Simulation summary

Formula	System	Method	Remark	Minimum Cl–Y bond distance to the substrate [angstrom]	d$_{max}$(Cl–Y_surf) [angstrom]	Vertical offset Δz from the highest non-H atom of the pre-adsorption surface [angstrom]
fluorinated bixbyite Y2O3(111), with 3.1 bridging F per nm²	Cl atom (bonded to 2 Y of the surface) of reacted SiMe3Cl (split into C3H9Si (on O) and Cl (on Y)), coverage 0.52 per nm²	r2SCAN+rVV10	other products may be lower	2.71	2.90	0.8